{"formula": "a hole in MgO at strains of +1.3% and 0%", "xc": "VASP (tuned hybrid, single points)", "hopping barrier [eV]": 0.183}